Crystal, Symmetry, System, Functional, Result
Ca2YW2O8(AsO4), No. 88, "(1 0 3) surface plane, terminated by Ca2YO2 over O, from the bulk band edges", HSE06, E_vac − E_CBM 1.67 eV
Si, -, Pt_Si-H_i associate, r2SCAN, pair binding energy for Pt_Si⁰ + H_i⁺ -> (Pt_Si–H_i)⁺ (isolated defects minus complex) 1.21 eV; pair binding energy for Pt_Si⁻ + H_i⁺ -> (Pt_Si–H_i)⁰ (isolated defects minus complex) 1.66 eV; pair binding energy for Pt_Si⁰ + H_i⁻ -> (Pt_Si–H_i)⁻ (isolated defects minus complex) 1.62 eV
SrV4O10, No. 2, -, r²SCAN+U, NN V–O separation 1.60 Å; NN Sr–O separation 2.56 Å
MgTi0.5Ge0.5O3, No. 148, randomly mixed alloy, r2SCAN, mixing enthalpy 15.0 meV/atom; Ω (regular solution model) 0.300 eV per shared site; crystallographic density Dx 4.42 g cm⁻³; excess volume over the linear Vegard interpolation between end members 0.1 %